Computed values

Formula  Case  Theory  Remark  Result
pristine Cu(111)  reaction RuO4 → RuO3* + O* at a full inhibitor layer of acetylacetone (enol) (bound by Hacac → C5H7O2* + ½ H2; 2.7 per nm²), 1.48 nm² supercell  r²SCAN+rVV10  the inhibitors move aside, over an unknown barrier  reacting Ru-O distance at the transition state 2.43 Å; reacting Ru-Cu distance at the transition state 2.84 Å; reacting O-Cu distance at the transition state 1.94 Å
a-TiO2 (4.1 OH/nm²)  reaction Ru(tmm)(CO)3 → Ru(tmm)(CO)2* + CO (Ru(tmm)(CO)3 = tricarbonyl(trimethylenemethane)ruthenium) at a full inhibitor layer of trimethoxy(propyl)silane (bound by Si(nPr)(OMe)3 + H* → SiC5H13O2* + CH4O; 2.0 per nm²), less one molecule per cell,, 1.46 nm² supercell  r²SCAN+rVV10  an unconfirmed saddle; one patch of a glass that a learned potential made  reacting Ru-O distance at the transition state 2.69 Å; reacting Ru-C distance at the transition state 2.81 Å
pristine Ru(0001)  reaction [C4H7O]* + Ru(chd)(CO)3 → [C4H7O]Ru(chd)(CO)2* + CO (Ru(chd)(CO)3 = tricarbonyl(1,3-cyclohexadiene)ruthenium) at a full inhibitor layer of butanal (bound by butanal → C4H7O* + ½ H2; 3.8 per nm²), less one molecule per cell,, 1.57 nm² supercell  r²SCAN+rVV10  -  reacting Ru-O distance at the transition state 3.21 Å; reacting Ru-C distance at the transition state 2.92 Å
methyl-functionalized amorphous SiO2 (model of SiOCH) with 2.8 Si-CH3/nm² and 1.4 OH/nm²  reaction [C2H3O2]* + Ru(chd)(CO)3 → [C2H3O2]Ru(chd)(CO)2* + CO (Ru(chd)(CO)3 = tricarbonyl(1,3-cyclohexadiene)ruthenium) at a full inhibitor layer of acetic acid (bound by AcOH + OH* → C2H3O2* + H2O; 0.7 per nm²), 1.45 nm² supercell  r²SCAN+rVV10  an unconfirmed saddle; one patch of a glass that a learned potential made; the slab may have a lower form  reacting Ru-O distance at the transition state 2.91 Å; reacting Ru-C distance at the transition state 2.99 Å
clean TiN (100) facet  reaction RuO4 → RuO3* + O* at a full inhibitor layer of butylamine (bound by BuNH2 → C4H10N* + ½ H2; 5.6 per nm²), 1.78 nm² supercell  r²SCAN+rVV10  an unconfirmed saddle; other bonds change too; the inhibitors move aside, over an unknown barrier  reacting Ru-O distance at the transition state 2.15 Å; reacting Ru-Ti distance at the transition state 2.75 Å; reacting O-Ti distance at the transition state 1.95 Å
β-Si3N4(0001) surface with OH and NH densities of 6.0 and 6.0 nm⁻², respectively  reaction Ru(tmm)(CO)3 → Ru(tmm)(CO)2* + CO (Ru(tmm)(CO)3 = tricarbonyl(trimethylenemethane)ruthenium) at a full inhibitor layer of bis(dimethylamino)dimethylsilane (bound by SiMe2(NMe2)2 + H* → SiC4H12N* + C2H7N; 2.0 per nm²), less one molecule per cell,, 1.50 nm² supercell  r²SCAN+rVV10  the reference layer relaxed to a lower form; the slab has a lower form  reacting Ru-O distance at the transition state 2.67 Å; reacting Ru-C distance at the transition state 2.76 Å
Cu2O(100) with 5.6 bridging OH per 100 Å² (model for the native oxide on copper)  reaction [C5H7O2]* + Ru(tmm)(CO)3 → [C5H7O2]Ru(tmm)(CO)2* + CO (Ru(tmm)(CO)3 = tricarbonyl(trimethylenemethane)ruthenium) at a full inhibitor layer of acetylacetone (enol) (bound by Hacac + OH* → C5H7O2* + H2O; 2.8 per nm²), 1.43 nm² supercell  r²SCAN+rVV10  an unconfirmed saddle  reacting Ru-O distance at the transition state 2.64 Å; reacting Ru-C distance at the transition state 2.57 Å